{"compound": "K2BaW2O8", "space_group": "R-3m", "method": "PBEsol", "bulk modulus [GPa]": 38}
{"compound": "Rb2CaSnO4", "space_group": "P2/m, no. 10", "method": "MACE-MPA-0+D3(BJ) (machine-learned potential)", "bulk modulus [GPa]": 78}